DFT results

## chlorinated m-HfO2(-111) with 9.2 Cl/nm², reaction HfH* + Cl* + H2(g) → HfH2* + HCl(g) at a top Hf atom (originally bonded to 4 O and 3 Cl), surface unit cell of 1.31 nm²
r2SCAN+rVV10 results
remark: not checked against measurements; includes the strain of a crowded layer; may include a rearrangement of the surface
reaction energy of ligand uptake: 1.31 eV

## ZrF4 (β polymorph), (100) surface, reaction Zr(CO)* + CO(g) → Zr(CO)2* at a top Zr atom (originally bonded to 6 F), surface unit cell of 1.54 nm²
ωB97M-V//r2SCAN+rVV10 results
remark: not checked against measurements
reaction energy of ligand uptake: -0.31 eV

## α-AlF3(01-12) carrying one AlF3 adspecies, reaction Al* + F* + SiBr4(g) → AlBr* + SiFBr3(g) at the added Al atom (originally bonded to 5 F), surface unit cell of 1.92 nm²
ωB97M-V//r2SCAN+rVV10 results
remark: not checked against measurements
reaction energy of ligand uptake: -0.22 eV

## bare a-Al2O3, reaction Al* + CH3COOH(g) → Al(CH3COO)* + H* (on O) at a top Al atom (originally bonded to 3 O), surface unit cell of 1.11 nm²
rev-vdW-DF2//r2SCAN+rVV10 results
remark: not checked against measurements; one patch of a glass that a learned potential made
reaction energy of ligand uptake: -2.56 eV